orthorhombic V2Co3Rh3 (Pmmm) was studied in DFT-r2SCAN, where its shortest Co–Rh bond length equals 2.56 Å, its shortest Co–Co bond length equals 2.57 Å and its shortest V–Rh bond length equals 2.57 Å.

Within DFT-r2SCAN, tetragonal ScHfSn (P4/nmm) is found to have a shortest Hf–Hf bond length of 2.99 Å and a shortest Sc–Sn bond length of 3.02 Å.

Within DFT-r2SCAN, orthorhombic Mn6Co5Rh (Immm) is found to have a shortest Mn–Co bond length of 2.45 Å and a shortest Mn–Rh bond length of 2.52 Å.

monoclinic K3PrEr2Se6 (C2/m) was studied in r2SCAN+rVV10, where its shortest Er–Se bond length equals 2.86 Å, its shortest Pr–Se bond length equals 2.97 Å and its shortest K–Se bond length equals 3.21 Å.

hexagonal Rb3GdSi2O7 (P6_3/mmc) was studied in DFT-r2SCAN, where its shortest Si–O bond length equals 1.63 Å, its shortest Gd–O bond length equals 2.31 Å and its shortest Rb–O bond length equals 2.87 Å.

tetragonal BaCu2Te2 (I4/mmm) was studied in r2SCAN+rVV10, where its shortest Cu–Te bond length equals 2.65 Å and its shortest Ba–Te bond length equals 3.57 Å.

Within r2SCAN+U, trigonal Ba3Al2PuO8 (P-3m1) is found to have a shortest Al–O bond length of 1.71 Å, a shortest Pu–O bond length of 2.23 Å and a shortest Ba–O bond length of 2.37 Å.

monoclinic Au7In2Ge2 (C2/m) was studied in DFT-r2SCAN, where its shortest Au–Ge bond length equals 2.56 Å, its shortest Au–In bond length equals 2.78 Å and its shortest Au–Au bond length equals 2.81 Å.

tetragonal VRu2Rh (P4/mmm) was studied in DFT-r2SCAN, where its shortest Ru–Ru bond length equals 2.66 Å and its shortest V–Rh bond length equals 2.66 Å.

Sr3AgFe2O8 (Pmm2) was studied in r2SCAN+U, where its shortest Fe–O bond length equals 1.89 Å, its shortest Ag–O bond length equals 2.01 Å and its shortest Sr–O bond length equals 2.61 Å.

Within DFT-r2SCAN, Ta4NbRu (Cmmm) is found to have a shortest Ta–Nb bond length of 2.77 Å and a shortest Ta–Ru bond length of 2.77 Å.

hexagonal Na3Y3(BO3)4 (P6_3mc) was studied in DFT-r2SCAN, where its shortest B–O bond length equals 1.37 Å, its shortest Y–O bond length equals 2.27 Å and its shortest Na–O bond length equals 2.39 Å.

KLi3O2 (P21/c) was studied in DFT-r2SCAN, where its shortest Li–O bond length equals 1.83 Å and its shortest K–Li bond length equals 2.63 Å.

tetragonal Sc2Zn2Al (P4/mbm) was studied in DFT-r2SCAN, where its shortest Zn–Zn bond length equals 2.47 Å, its shortest Zn–Al bond length equals 2.64 Å and its shortest Sc–Zn bond length equals 2.78 Å.

Within DFT-r2SCAN, orthorhombic Y3CoGe7 (Amm2) is found to have a shortest Co–Ge bond length of 2.26 Å, a shortest Ge–Ge bond length of 2.58 Å and a shortest Y–Ge bond length of 2.90 Å.

rhombohedral Rh3InSnS2 (R-3m) was studied in DFT-r2SCAN, where its shortest Rh–S bond length equals 2.30 Å, its shortest Rh–In bond length equals 2.80 Å and its shortest Rh–Sn bond length equals 2.81 Å.

monoclinic C15H18O5S2 (Cc) was studied in r2SCAN+rVV10, where its shortest C–H bond length equals 1.08 Å, its shortest C–O bond length equals 1.21 Å, its shortest C–C bond length equals 1.34 Å and its shortest O–S bond length equals 1.44 Å.

Within r2SCAN+rVV10, triclinic C36H26Cl2N2O8 (P-1) is found to have a shortest H–O bond length of 1.06 Å, a shortest H–N bond length of 1.07 Å, a shortest C–H bond length of 1.08 Å, a shortest C–O bond length of 1.22 Å, a shortest C–C bond length of 1.35 Å and a shortest C–Cl bond length of 1.74 Å.

orthorhombic Zr2Rh3Pd3 (Pmmm) was studied in DFT-r2SCAN, where its shortest Zr–Rh bond length equals 2.76 Å, its shortest Rh–Pd bond length equals 2.78 Å and its shortest Pd–Pd bond length equals 2.79 Å.

monoclinic Y2Zr3Ni2 (C2/m) was studied in DFT-r2SCAN, where its shortest Zr–Ni bond length equals 2.57 Å and its shortest Y–Ni bond length equals 2.87 Å.

Within DFT-r2SCAN, monoclinic ScHf2TiN4 (P2/m) is found to have a shortest Hf–N bond length of 2.22 Å, a shortest Ti–N bond length of 2.22 Å and a shortest Sc–N bond length of 2.23 Å.

SrCaAl (Cmcm) was studied in DFT-r2SCAN, where its shortest Al–Al bond length equals 2.67 Å, its shortest Ca–Al bond length equals 3.24 Å and its shortest Sr–Al bond length equals 3.48 Å.

hexagonal Mn3Fe3Ge2 (P-6m2) was studied in DFT-r2SCAN, where its shortest Fe–Fe bond length equals 2.54 Å, its shortest Mn–Mn bond length equals 2.62 Å, its shortest Fe–Ge bond length equals 2.63 Å and its shortest Mn–Ge bond length equals 2.63 Å.

Within DFT-r2SCAN, hexagonal TiTaGaN (P-6m2) is found to have a shortest Ti–N bond length of 2.07 Å, a shortest Ta–N bond length of 2.18 Å, a shortest Ti–Ga bond length of 2.76 Å and a shortest Ta–Ga bond length of 2.80 Å.

Within r2SCAN+rVV10, monoclinic CsBa2YI8 (P2/m) is found to have a shortest Y–I bond length of 3.01 Å, a shortest Ba–I bond length of 3.37 Å and a shortest Cs–I bond length of 3.63 Å.

Within DFT-r2SCAN, Zr2FeGa3 (Cm) is found to have a shortest Fe–Ga bond length of 2.42 Å, a shortest Ga–Ga bond length of 2.51 Å, a shortest Zr–Fe bond length of 2.84 Å and a shortest Zr–Ga bond length of 2.86 Å.

KNaAl2O(AsO4)2 (Pnma) was studied in DFT-r2SCAN, where its shortest As–O bond length equals 1.64 Å, its shortest Al–O bond length equals 1.82 Å, its shortest Na–O bond length equals 2.24 Å and its shortest K–O bond length equals 2.61 Å.

Within DFT-r2SCAN, orthorhombic Ca2NiRuSn4 (Amm2) is found to have a shortest Ni–Sn bond length of 2.66 Å, a shortest Ru–Sn bond length of 2.72 Å, a shortest Ca–Ni bond length of 3.03 Å and a shortest Ca–Ru bond length of 3.03 Å.

tetragonal LaSnSb2 (P4/mmm) was studied in r2SCAN+rVV10, where its shortest La–Sb bond length equals 3.34 Å and its shortest Sn–Sb bond length equals 3.34 Å.

Within DFT-r2SCAN, NaCa2AtO6 (P21/c) is found to have a shortest At–O bond length of 1.98 Å, a shortest Na–O bond length of 2.26 Å and a shortest Ca–O bond length of 2.34 Å.

TiRhCuSn (F-43m) was studied in DFT-r2SCAN, where its shortest Rh–Sn bond length equals 2.71 Å, its shortest Ti–Cu bond length equals 2.71 Å and its shortest Ti–Rh bond length equals 2.71 Å.

Within DFT-r2SCAN, Sc4PdZn3 (P4/mmm) is found to have a shortest Sc–Pd bond length of 2.85 Å and a shortest Sc–Zn bond length of 2.87 Å.